Calculated properties

YMn₂Pd₉ in P4/mmm was studied in PBEsol (remark: not the ground state), where its density of states within about 0.4 eV of the Fermi energy equals 0.818 states/eV per atom, its spin polarization near EF equals 5.19 % and its maximum local spin moment equals 3.899 μ_B.
Within HSE03, the neutral lead vacancy in Zr₅Pb₃Te in P6₃/mcm (cell size N_atoms = 36) is found to have a density of states within about 0.4 eV of the Fermi energy of 0.516 states/eV per atom.
Chlorine replacing tellurium (3-fold site) in Rh₅Te₈ in P3̄m1 (1 out of 16) was studied in r2SCAN, where its density of states within about 0.4 eV of the Fermi energy equals 0.505 states/eV per atom.
Within r2SCAN+D3(BJ), a neutral platinum antisite on the tellurium site (site 1 of 2) in Pt₅Se₈Te₂ in P3m1 (cell size N_atoms = 45) is found to have a density of states within about 0.4 eV of the Fermi energy of 0.240 states/eV per atom.
Hf₂FePdCu₂Al₂ in Pmm2 was studied in r2SCAN, where its density of states within about 0.4 eV of the Fermi energy equals 0.429 states/eV per atom and its maximum local spin moment equals 1.959 μ_B.
A neutral H interstitial in MgLa2Sn8 in P4/mmm (33-atom cell) was studied in LAK, where its density of states within about 0.4 eV of the Fermi energy equals 0.475 states/eV per atom.
A neutral ruthenium antisite on the zirconium site in Zr₂RuPd in P4/mmm (cell size N_atoms = 32) was studied in HISS, where its density of states within about 0.4 eV of the Fermi energy equals 0.515 states/eV per atom.
Within HSE06, BaMg₂Ag₄ in I4/mmm is found to have a density of states within about 0.4 eV of the Fermi energy of 0.343 states/eV per atom.
Mo₆Co in I4/mmm was studied in r2SCAN, where its density of states within about 0.4 eV of the Fermi energy equals 0.710 states/eV per atom, its spin polarization near EF equals 3.53 % and its maximum local spin moment equals 1.926 μ_B.
Carbon replacing nitrogen (site 3 of 6) in In₂Al₂N₃Sb in Pm (1 out of 12) was studied in HSE06, where its density of states within about 0.4 eV of the Fermi energy equals 0.070 states/eV per atom.
Within r2SCAN+SOC, PtPd₅ in C2/m is found to have a density of states within about 0.4 eV of the Fermi energy of 1.596 states/eV per atom.
Zr₄WGe₃ in I4/mcm was studied in r2SCAN+rVV10, where its density of states within about 0.4 eV of the Fermi energy equals 0.524 states/eV per atom.
Within SOGGA11, bismuth replacing palladium in beta-PdCu (1 out of 16) (remark: doubtful) is found to have a density of states within about 0.4 eV of the Fermi energy of 0.668 states/eV per atom.
Gold replacing platinum in L11 PtCu in R3̄m (1 out of 16) was studied in PBEsol, where its density of states within about 0.4 eV of the Fermi energy equals 0.496 states/eV per atom.
A neutral iron antisite on the palladium site (site 4 of 5) in TaFePd₁₄ in P4/mmm (cell size N_atoms = 32) was studied in r2SCAN, where its density of states within about 0.4 eV of the Fermi energy equals 0.799 states/eV per atom, its spin polarization near EF equals -16.15 %, its net magnetic moment of the simulation cell (spin only) equals 12.52 μ_B and its maximum local spin moment equals 3.473 μ_B.
Nb₇ReRh₈ in Fmmm (small pair separation) was studied in PBEsol, where its density of states within about 0.4 eV of the Fermi energy equals 0.784 states/eV per atom.
Sulfur replacing phosphorus (next to 1 Al and 3 Ga) in Ga₂Al₃N₃P₂ in R3m (1 out of 8) was studied in MS-PBEl, where its density of states within about 0.4 eV of the Fermi energy equals 0.078 states/eV per atom.
Within PBEsol, the neutral iridium vacancy in Ru₆IrAg in P4/mmm (cell size N_atoms = 32) is found to have a density of states within about 0.4 eV of the Fermi energy of 1.313 states/eV per atom.
The neutral arsenic vacancy (site 2 of 2) in TaNb₃As₂P₂ in C2 (cell size N_atoms = 32) was studied in PBEsol, where its density of states within about 0.4 eV of the Fermi energy equals 0.381 states/eV per atom.
W substituting for Al (6-fold site) in δ-Pd2Al3 in P-3m1 (2.38% W) was studied in r2SCAN-L, where its density of states within about 0.4 eV of the Fermi energy equals 0.284 states/eV per atom.
NbAu₂ in P6/mmm was studied in OFR2, where its density of states within about 0.4 eV of the Fermi energy equals 0.354 states/eV per atom.
Within LDA, Co substituting for Si (site 2 of 2) in Pd2Si in P31m (1 in 9) is found to have a density of states within about 0.4 eV of the Fermi energy of 0.406 states/eV per atom, a spin polarization near EF of -23.69 %, a net magnetic moment of the simulation cell (spin only) of 2.808 μ_B and a maximum local spin moment of 1.877 μ_B.
Within HSE06, the neutral palladium vacancy in TiPtPd in Pnma (cell size N_atoms = 24) is found to have a density of states within about 0.4 eV of the Fermi energy of 0.473 states/eV per atom.
Within r2SCAN, carbon replacing germanium (next to 2 Ge, 2 Ta and 7 V) in Ta₃V₇Ge₆ in P6̄2m (1 out of 12) is found to have a density of states within about 0.4 eV of the Fermi energy of 0.599 states/eV per atom.